transition-state theory on rev-vdW-DF2//r2SCAN+rVV10 gives the reaction Cl* + H* → HCl(g) (recombinative desorption; both atoms leave one Si atom) with both atoms from the first of two neighbouring top atoms that aren't dimerised (SiH-Cl and GeH-H) on Si(001)-(2×1) with all other surface sites capped by H (2.36 nm² cell) (remark: r2SCAN+rVV10 missed its lab check on barriers) a log10 of the rate constant in s⁻¹ at 400 °C of -3.8, a log10 of the rate constant in s⁻¹ at 600 °C of 0.3, a log10 of the rate constant in s⁻¹ at 800 °C of 2.9 and a log10 of the rate constant in s⁻¹ at 1000 °C of 4.6.

transition-state theory on HSE06-D3(BJ)//r2SCAN+rVV10 gives the reaction O-H* + RuCpEt(CO)2 → O-Ru(C5H5)(CO)2* + C2H6 (first ligand exchange) on α-cristobalite SiO2(101) with 4.9 single silanols per nm² (1.63 nm² cell) (remark: r2SCAN+rVV10 missed its lab check on barriers) a log10 of the rate constant in s⁻¹ from the adsorbed state at 100 °C of -4.0, a log10 of the rate constant in s⁻¹ from the adsorbed state at 200 °C of -0.4, a log10 of the rate constant in s⁻¹ from the adsorbed state at 300 °C of 1.9 and a log10 of the rate constant in s⁻¹ from the adsorbed state at 400 °C of 3.5.

transition-state theory on r2SCAN+rVV10 gives the reaction Cl* + H* → HCl(g) (recombinative desorption) at two top atoms that surface each other across a trough (Si-Cl and Ge-H) on H-terminated Si(110) except at the reaction site (1.25 nm² cell) (remark: this method missed its lab check on barriers; the products lie above the transition state) a log10 of the rate constant in s⁻¹ at 400 °C of -5.7, a log10 of the rate constant in s⁻¹ at 600 °C of -1.2, a log10 of the rate constant in s⁻¹ at 800 °C of 1.7 and a log10 of the rate constant in s⁻¹ at 1000 °C of 3.7.